With DFT (r2SCAN), we obtain for interstitial Ge in amorphous MoN (relaxed from the largest voids, mean over sites) (remark: this method missed its lab check; a learned potential made the glass; single hops understate the barrier to diffusion) a barrier of the easiest single hop of 1.60 eV.
With RPBE on r2SCAN geometries, we obtain for interstitial Zr in amorphous Ta$_{50}$N$_{32}$O$_{18}$ (relaxed from the largest voids, mean over sites) (remark: the same calculation in r2SCAN missed its lab check; a learned potential made the glass; single hops understate the barrier to diffusion) a barrier of the easiest single hop of 1.15 eV.
With DFT (r2SCAN), we obtain for interstitial Sn in amorphous Ta$_{4}$N$_{5}$ (relaxed from the largest voids, mean over sites) (remark: this method missed its lab check; a learned potential made the glass; other atoms move most in some hops; single hops understate the barrier to diffusion) a barrier of the easiest single hop of 2.06 eV.
With DFT (r2SCAN), we obtain for interstitial P in amorphous Ru$_{50}$Zr$_{50}$ (relaxed from the largest voids, mean over sites) (remark: this method missed its lab check; a learned potential made the glass; single hops understate the barrier to diffusion) a barrier of the easiest single hop of 0.75 eV.
Calculations on an extra Pt atom in amorphous Ta4N (relaxed from the largest voids, mean over sites) with PBEsol on r2SCAN geometries (remark: the same calculation in r2SCAN missed its lab check; a learned potential made the glass; single hops understate the barrier to diffusion) yield a barrier of the easiest single hop of 2.57 eV and a solution energy at the easiest hop's saddle (against bulk Pt) of 0.88 eV.
With DFT (r2SCAN), we obtain for interstitial Si in amorphous Ru$_{72}$B$_{28}$ (relaxed from the largest voids, mean over sites) (remark: this method missed its lab check; a learned potential made the glass; single hops understate the barrier to diffusion) a barrier of the easiest single hop of 1.24 eV.
Calculations on interstitial In in amorphous Hf$_{41}$Si$_{11}$N$_{48}$ (relaxed from the largest voids, mean over sites) with PBEsol on r2SCAN geometries (remark: the same calculation in r2SCAN missed its lab check; a learned potential made the glass; single hops understate the barrier to diffusion) yield a barrier of the easiest single hop of 1.73 eV and a solution energy at the easiest hop's saddle (against bulk In) of 2.94 eV.
With RPBE on r2SCAN geometries, we obtain for interstitial Ti in amorphous ZrB$_{2}$ (relaxed from the largest voids, mean over sites) (remark: the same calculation in r2SCAN missed its lab check; a learned potential made the glass; some hops end in hardly any well; single hops understate the barrier to diffusion) a barrier of the easiest single hop of 2.26 eV and a solution energy at the easiest hop's saddle (against bulk Ti) of 2.28 eV.